Computed values

DD-PBE0 on HSE06 geometries predicts that interstitial oxygen in ordered Hf0.5Zr0.5O2 (Pc) (polar orthorhombic phase, Hf and Zr in alternate (001) planes, charge -1, spin 1/2, about C1 symmetry, nucleus: O with 1 Zr at 2.05 Å and 2 Hf at 2.05 to 2.19 Å, 2.37 Å from the atom with the most spin) (remark: this charge is never the stable one) has an isotropic hyperfine parameter a for ¹⁷O of -4.38 MHz, a ¹⁷O anisotropic HFCC A_aniso (A∥ = A_iso + 2A_aniso) of -3.42 MHz, a nuclear quadrupole coupling constant of ¹⁷O of 1.10 MHz and a local spin population from Voronoi analysis of 0.018 electrons.